Simulation summary

tetragonal Cu2HgSiSe4 (I-4), at 1 GPa by PBEsol -> a-axis length 5.580 Å, c lattice constant 11.20 Å, ρ 6.396 g cm⁻³, ⟨d_NN⟩ 2.370 Å, shortest Se–neighbor distance in the first coordination shell 2.314 Å, longest Se bond length in the first coordination shell 2.623 Å; vs experimental value: Cu2HgSiSe4 (wurtz-stannite, Pmn21) at ambient pressure: density = 6.248 g/cm³ (300 K, X-ray)
monoclinic Ga3Al3As5Sb (Cm) by r2SCAN -> E_f -0.5 eV/atom
hexagonal Ni2Ag2CdGe (P-6m2) by PET-OMat-S (machine-learned potential) (remark: without LO-TO splitting) -> highest-frequency Γ mode without LO–TO splitting 225 1/cm
tetragonal ordered W0.5Mo0.5O3 (I4/mmm), -1.5% biaxial strain in the (100) plane by PBEsol -> energy relative to the unstrained structure 8.546 meV per atom, mean biaxial stress (tension positive) -6.361 GPa
rock-salt ScSb (Fm-3m) by SevenNet-l3i5 (machine-learned potential) (remark: without LO-TO splitting) -> highest-frequency Γ mode without LO–TO splitting 171 1/cm
rhombohedral La2GeI2 (R-3m) by LDA -> stiffness matrix element C33 32.40 GPa, stiffness matrix element C44 10.42 GPa, ν_VRH 0.260
orthorhombic ordered Zr0.5Ti0.5H (Pmm2) by PBE -> E_f -0.4 eV/atom
monoclinic Li3Cu5O4 (C2) by PBEsol -> E_f -0.9 eV/atom
ZrSe2 (zirconium diselenide), two-dimensional (2D) nanosheet, +1.5% uniaxial strain in its plane, at right angles to a shortest lattice vector by PBEsol (remark: without LO-TO splitting) -> highest-frequency Γ mode without LO–TO splitting 254 1/cm
NbSi2 (I4/mmm), on the lattice of WSi2 by optB88-vdW -> DOS near E_F (about ±0.2 eV) 0.334 states/eV per atom, average v_F 6.616 10⁵ m/s
Sn2PtSSe5, sheet, +4.5% biaxial strain in its plane by r2SCAN (remark: doubtful) -> IP 6.4 eV
spinel zinc thioaluminate, +0.8% uniaxial strain along [110] by PBE -> effective mass of electrons 0.36 m_0